Computed values

formula, symmetry, functional, largest spin magnetic moment in an atom-centered sphere [Bohr magnetons]
MgMn2Au4Al, P4/mmm, r²SCAN, 4.19